First-principles data

- MgAl2HfO6 [P-3m1]: B3PW91 strong-absorption onset (α = 10 μm⁻¹) 6.898 eV, reflectivity R(λ = 589 nm) 7.753 %, RI at 589 nm 1.772, Im(ñ) at 589 nm 0.000, RI at 193 nm 1.989, Im(ñ) at 193 nm 0.124
- chalcopyrite MgSiP2 [I-42d, tetragonal]: DD-PBE0 strong-absorption onset (α = 10 μm⁻¹) 3.366 eV, reflectivity R(λ = 589 nm) 25.51 %, RI at 589 nm 3.041, Im(ñ) at 589 nm 0.000, RI at 193 nm 1.918, Im(ñ) at 193 nm 2.657
- ScHSSe [Cmc2_1, orthorhombic], +2% equibiaxial strain in (010): rev-vdW-DF2 strong-absorption onset (α = 10 μm⁻¹) 2.061 eV, reflectivity R(λ = 589 nm) 29.28 %, RI at 589 nm 3.269, Im(ñ) at 589 nm 0.513, RI at 193 nm 1.859, Im(ñ) at 193 nm 1.280
- In2Al3AuSe8 [P-4, tetragonal], using the AgAl3In2Se8 cell parameters: HSE06 strong-absorption onset (α = 10 μm⁻¹) 3.246 eV, reflectivity R(λ = 589 nm) 20.57 %, RI at 589 nm 2.649, Im(ñ) at 589 nm 0.159, RI at 193 nm 2.480, Im(ñ) at 193 nm 1.563
- PbS [Cmcm, orthorhombic], 6 GPa: HSE06 strong-absorption onset (α = 10 μm⁻¹) 2.127 eV, reflectivity R(λ = 589 nm) 42.73 %, RI at 589 nm 4.732, RI at 193 nm 1.312, Im(ñ) at 193 nm 2.257 [experiment: PbS (Fm-3m) at ambient pressure: refractive index 3.91 (average index)]
- NbYPb2O6 [C2/m, monoclinic], using the Pb2LaNbO6 cell parameters: M06-SX strong-absorption onset (α = 10 μm⁻¹) 4.554 eV, reflectivity R(λ = 589 nm) 16.50 %, RI at 589 nm 2.368, Im(ñ) at 589 nm 0.000, RI at 193 nm 2.232, Im(ñ) at 193 nm 1.467
- GaBi3S3Te3 [Pm, monoclinic], -1.2% equibiaxial strain in (001): evGW0@r²SCAN strong-absorption onset (α = 10 μm⁻¹) 2.070 eV, reflectivity R(λ = 589 nm) 44.18 %, RI at 589 nm 4.902, Im(ñ) at 589 nm 0.543, RI at 193 nm 0.922, Im(ñ) at 193 nm 1.855
- SnAg2Rb2Se4 [C222, orthorhombic]: revTPSS strong-absorption onset (α = 10 μm⁻¹) 2.710 eV, reflectivity R(λ = 589 nm) 20.73 %, RI at 589 nm 2.627, Im(ñ) at 589 nm 0.318, RI at 193 nm 1.901, Im(ñ) at 193 nm 1.806
- Ba2ZrPbO6 [C2/m]: PBEsol strong-absorption onset (α = 10 μm⁻¹) 3.219 eV, reflectivity R(λ = 589 nm) 17.54 %, RI at 589 nm 2.442, Im(ñ) at 589 nm 0.000, RI at 193 nm 2.236, Im(ñ) at 193 nm 1.466
- WCaO4 [I4_1/a, tetragonal], sheared by +6.75% between the [110] and [001] axes: HSE06 strong-absorption onset (α = 10 μm⁻¹) 5.971 eV, reflectivity R(λ = 589 nm) 11.31 %, RI at 589 nm 2.013, Im(ñ) at 589 nm 0.000, RI at 193 nm 2.919, Im(ñ) at 193 nm 1.056 [experiment: unstrained WCaO4 (scheelite, I41/a): refractive index 1.918 (at 589 nm)]
- Zn3Hg3CdTe7 [R3m, rhombohedral]: HSE06 strong-absorption onset (α = 10 μm⁻¹) 2.202 eV, reflectivity R(λ = 589 nm) 29.51 %, RI at 589 nm 3.322, Im(ñ) at 589 nm 0.414, RI at 193 nm 1.954, Im(ñ) at 193 nm 1.973
- 2H-WTe2 [P6_3/mmc, hexagonal], under uniaxial strain of +0.75% in the [11-20] direction: MN12-SX (remark: doubtful) strong-absorption onset (α = 10 μm⁻¹) 1.649 eV